Ba2Ag6In in P-3m1 by r2SCAN -> barium electric field gradient (V_zz) -1.97 ×10²¹ V/m², η of the EFG at Ba 0.00, absolute value of eQV_zz/h at the barium nucleus 11.2 MHz, highest nuclear quadrupole resonance frequency of barium 5.62 MHz, silver electric field gradient (V_zz) -4.95 ×10²¹ V/m², η of the EFG at Ag 0.87